DFT results

Within r2SCAN+rVV10, the (111) surface of TiMoH2S2 (Pmc21) is found to have a surface energy σ of 1.20 J m-2. The (20-21) surface of GaTi3N2 (P63/mmc) was studied in r2SCAN, where its surface energy σ equals 1.82 J m-2. Within r2SCAN+U, the (0 0 1) facet of Pt$_2$TiO$_6$ (C2/m) is found to have a surface energy σ of 1.04 J m-2. The (01-12) surface of ZnSn(BO3)2 (R-3) was studied in r2SCAN, where its surface energy σ equals 1.01 J m-2. The (0 0 1) facet of Li$_{14}$Mg$_4$Cd$_2$ZnSi$_7$Te$_{28}$ (Cm) was studied in r2SCAN, where its surface energy σ equals 0.21 J m-2. Within r2SCAN+rVV10, the (2 1 1) facet of xenon difluoride (I4/mmm) is found to have a surface energy σ of 0.17 J m-2. The (1 1 -3) facet of K$_2$CdZn$_2$GeTe$_6$ (C2/c) was studied in r2SCAN (remark: perhaps lowered by a distortion), where its surface energy σ equals 0.28 J m-2. Within LDA, the (1 0 2) facet of orthorhombic dimolybdenum carbide is found to have a surface energy σ of 3.17 J m-2. Within r2SCAN, the (10-11) facet of BaPt$_3$Zn$_2$ (P6/mmm) is found to have a surface energy σ of 1.26 J m-2. Within r2SCAN, the (1 0 1) facet of Ti$_5$Si$_4$ (Pnma) is found to have a surface energy σ of 2.04 J m-2. The (0 0 1) facet of Pt$_2$Ag$_5$H$_4$ (P4/mmm) was studied in r2SCAN+D4, where its surface energy σ equals 0.22 J m-2. The (118) surface of HgBe4Te5 (I-4m2) was studied in r2SCAN+rVV10, where its surface energy σ equals 0.55 J m-2.